calcium thiogallate (CaGa2S4) (No. 70), (001) slab, top layer a half-occupied layer of Ca, then S, Ga2S2, S, Ca and S, from the bulk band edges by r2SCAN meta-GGA -> electron affinity 1.76 eV
Ca2RhNbO6 (001) (No. 14), top layer Ca2O2, then 2 O, from the bulk band edges by r2SCAN meta-GGA -> electron affinity 2.00 eV